rev-vdW-DF2//r²SCAN+rVV10 predicts that the reaction Ti(NMe2)4 → Ti(NMe2)3* + NMe2* (dissociative adsorption) on bare Re(0001) (1.05 nm² cell) (remark: not checked against measurements) has an adsorption energy before reaction (negative if bound) of -3.01 eV, an energy of the product relative to the separated reactants of -2.47 eV and a reaction energy at the most stable site found, from separated reactants to product of -3.15 eV.
DD-PBE0 on HSE06 geometries predicts that the O–W complex (O<sub>i</sub>–W<sub>Hf</sub>) in hafnium zirconate (HfZrO<sub>4</sub>) (Pc, No. 7) (polar orthorhombic phase, Hf and Zr in alternate (001) planes, charge -1, spin 1/2, about C1 symmetry, nucleus: Hf with 7 O at 2.02 to 2.35 Å, 3.66 Å from the atom with the most spin) has a net spin within the atom's Voronoi cell of 0.005 electrons.